Simulation summary

Si dangling bond with back-bonds to two Si and one Ge near the interface between SiO2 and Si0.5Ge0.5(001) pseudomorphic to Si, 0.8 Å into the Si0.5Ge0.5 from interface 2, total charge 0, reaction: Si• + H2O → Si-OH + H
functional: RPBE
remark: one path at one site in one model; the released atom ends up bonded, not free; not checked against measurements
ΔE‡ (forward): 1.04 eV
reverse energy barrier: 1.60 eV
reaction energy, ΔE: -0.55 eV